DFT results

* Ta2O5 (space group C2/m), temperature: 300: Boltzmann equation in r2SCAN average lattice thermal conductivity at room temperature from the Boltzmann transport equation with r2SCAN 11.06 W/(m K), lattice thermal conductivity along the least conductive direction at room temperature (r2SCAN) 6.47 W/(m K), κL,max/κL,min (r2SCAN, 300 K) 2.7, r2SCAN average phonon linewidth-to-frequency ratio at room temperature 2.8 %, off-diagonal fraction κOD/κL at room temperature (BTE, r2SCAN) 4.11 %; vs observed: Ta2O5 (phase not stated): thermal conductivity 0.2 W/(m K) (thin film coating, photothermal displacement)